Calculated properties

derived from Eliashberg theory (on r²SCAN's linear response, with PBEsol's spin-orbit correction) run on InLa₅Te₄ in I4/m, spin-orbit: if heavy finished: Bc(0 K) = 0 mT
Boltzmann equation in r²SCAN run on AgY₂Te in R3̄m, temperature: 300 finished: r2SCAN Boltzmann-equation mean phonon linewidth relative to frequency at 300 K = 3.00 %, ratio of coherence conductivity κc to total lattice thermal conductivity κL at 300 K (BTE with the r2SCAN functional) = 5.71 %
HSE06, intrinsic part, bands filled at 300 K run on B2 ZnZr finished: spin Hall conductivity (HSE06) = -405 ħ/e S/cm, HSE06 spin Hall conductivity with spin polarization parallel to the spin current = 0 ħ/e S/cm
r2SCAN run on GaPrC in C2/m finished: cell volume per atom = 19.6 Å^3/atom